Computed values

| formula | space group | functional | result |
|---|---|---|---|
| MgRh3Ga2 | P6/mmm | r2SCAN | principal EFG component V_zz at the Ga site -10.2 ×10²¹ V/m²; Ga quadrupolar asymmetry parameter η_Q 0.00; magnitude of C_Q(Ga) 42.0 MHz; highest Ga NQR frequency 21.0 MHz |
| CsGd2F7 | Cmmm | HSE06 | calculated band gap 8.63 eV |
| CsRbCd2Sb2 | P-3m1 | r2SCAN+rVV10 | shear modulus of elasticity 16.6 GPa; Young modulus 40.8 GPa; Poisson coefficient 0.23; crystallographic density D_x 5.00 g/cm^3; bulk modulus of elasticity 21.4 GPa; A_U 1.0 |
| Ca2Ag3Sn4 | Fmmm | r2SCAN | CIE 1976 lightness 87; a* value 0.00; b* coordinate in CIELAB colour space 5; chroma (C*_ab) 5 |
| Nb3Ge2 | P4/mbm | r2SCAN | hyperbolic bandwidth 0.00 eV; absorptive part ε_2 of the interband dielectric function averaged from 800 to 2500 nm 42 |
| Ti6FeSb2 | P-62m | r2SCAN | mean Bader effective charge Q_B of Ti 1.00 e; mean Bader effective charge Q_B of Fe -2.38 e; mean Bader effective charge Q_B of Sb -1.81 e |
| Pb2MgSnCl8 | P2/m | r2SCAN | r2SCAN-calculated gap in the absence of spin-orbit effects 3.18 eV |
| Y3Ni2 | Cmmm | r2SCAN | ω_p 3.32 eV; √⟨v_F²⟩ 3.44 ×10⁵ m/s; ρ·λ 17.1 ×10⁻¹⁶ Ω m²; plasma frequency along the direction where it is lowest 2.62 eV; ω_p,max 3.93 eV; resistivity–mean free path product along the best axis 12.8 ×10⁻¹⁶ Ω m² |